Computed values

Crystal; Symmetry; System; Functional; Remark; Result
YLuRu₆C₄; P6/mmm; +2.25% biaxial strain in the (0001) plane, other dimensions held; PBE; -; DOS within ~0.4 eV of E_F 0.488 states/eV per atom
La₂NiAl₈; P4/mmm; -; MACE-MPA-0 (machine-learned potential); without LO-TO splitting; highest phonon wavenumber at q = 0 (without LO–TO splitting) 342 1/cm